[r2SCAN-L] PtSc₃C (No. 74), Pt_Sc⁰ (15-fold site), 30-site supercell: density of electronic states g(E) within roughly 0.4 eV on either side of the Fermi level = 0.689 states/eV per atom
[HSE06] Co2FeSi (Fm-3m), Rh substituting for Si, 1 in 8 (remark: doubtful): density of electronic states g(E) within roughly 0.4 eV on either side of the Fermi level = 0.141 states/eV per atom, total spin magnetic moment of the cell = 49 μB
[r2SCAN] Pd13Te3 (Fd-3m): density of electronic states g(E) within roughly 0.4 eV on either side of the Fermi level = 0.579 states/eV per atom
[r2SCAN+D3(BJ)-ATM] orthorhombic TiLaO₃ (No. 62), Cl_O (4-fold site), 1 out of 24: density of electronic states g(E) within roughly 0.4 eV on either side of the Fermi level = 0.508 states/eV per atom
[r2SCAN] orthorhombic CuSrO₂, Co_Cu, 1 out of 8 (remark: doubtful): density of electronic states g(E) within roughly 0.4 eV on either side of the Fermi level = 0.173 states/eV per atom, spin polarization near the Fermi level = -6.36 %, total spin magnetic moment of the cell = 1.947 μB
[OFR2] Ta₂NbV₂C₅ (No. 166), Ge_C (next to 3 Nb and 3 V), 1 out of 20 (remark: doubtful: the cells may differ in a second way, such as a distortion that only some of them made, so their differences needn't come from the stated change): density of electronic states g(E) within roughly 0.4 eV on either side of the Fermi level = 0.371 states/eV per atom
[r2SCAN+SOC] Ta3V2C5 (C2/m), Ge substituting for C (next to 3 Ta and 3 V), 1 in 15: density of electronic states g(E) within roughly 0.4 eV on either side of the Fermi level = 0.349 states/eV per atom
[LDA] Sc₅P₄O (No. 79), Ta_Sc (13-fold site), doped with 20% tantalum: density of electronic states g(E) within roughly 0.4 eV on either side of the Fermi level = 0.470 states/eV per atom
[optB88-vdW] Ba2AgZn3Sb4 (P-4m2), Sn substituting for Sb (site 1 of 3), 12.5% Sn (remark: doubtful): density of electronic states g(E) within roughly 0.4 eV on either side of the Fermi level = 0.261 states/eV per atom
[LDA] Sn₆AsP₂Se₆ (No. 12): density of electronic states g(E) within roughly 0.4 eV on either side of the Fermi level = 0.281 states/eV per atom
[r2SCAN+SOC] IrTa (No. 51), Nb_Ir (site 1 of 2), 1 out of 12: density of electronic states g(E) within roughly 0.4 eV on either side of the Fermi level = 0.743 states/eV per atom
[HSE12s] Al₃Au₂Y₃ (No. 157), Cd_Au, 1 out of 6: density of electronic states g(E) within roughly 0.4 eV on either side of the Fermi level = 0.549 states/eV per atom